| Compound | Space group | Case | Theory | Lattice constant a [Å] | Lattice constant c [Å] | Density [g/cm³] | Mean distance to the nearest neighbour [Å] | Shortest distance from Te to its first shell of neighbours [Å] | Longest distance from Te to its first shell of neighbours [Å] |
|---|---|---|---|---|---|---|---|---|---|
| ordered EuSe0.5Te0.5 | R-3m, no. 166 | (0001) biaxial strain, ε = -1.6% | DFT-PBE | 4.379 | 22.21 | 6.895 | 3.098 | 3.209 | 3.209 |